Calculated properties

[r²SCAN+rVV10] Cs2AsBr5 (I4mm): band centre from the valence band top (filled shells, Br 4p) = -1.57 eV
[r²SCAN] AgSnTeS4 (Imma): resistivity times mean free path along worst axis = 62.0 ×10⁻¹⁶ Ω m²
[r²SCAN] FeMoAs (Pnma): largest spin moment within a sphere = 1.69 μB, best other order less best altermagnet = -9.1 meV per magnetic atom
[r²SCAN+rVV10] C18H14O (P-1): hole mass (at 8° from [101]) = 4.5 m_e, hole mass (at 13° from [10−1]) = 7.6 m_e, hole mass (at 8° from the normal to the ac plane) = 25 m_e
[r²SCAN] FeSc6 (Pnma): field gradient Vzz (Fe) = 0.98 ×10²¹ V/m², field gradient's asymmetry (Fe) = 0.81
[r²SCAN] GaAu2Ag8 (C2/m): states at the Fermi level = 0.27 per eV per atom
[r²SCAN + SOC] strontium yttrium tantalate (Sr2YTaO6) (Fm-3m): valence spin splitting = 0.00 meV, valence spin splitting coefficient α = 0.00 eV Å, conduction split off energy = 0.26 eV, conduction spin splitting = 0.00 meV, conduction spin splitting coefficient α = 0.00 eV Å
[r²SCAN] Ca(HSeO3)2·H2O (P-1): electron effective mass = 1.70 electron masses